First-principles data

When the gas-phase reaction Al(C2H5)2(CH3O) → AlH(C2H5)(CH3O) + C2H4 is calculated with r²SCAN-D4//PBE0-D3(BJ) (remark: the same calculation in ωB97M-V missed its lab check), the reaction enthalpy at 298 K is 126.5 kJ/mol.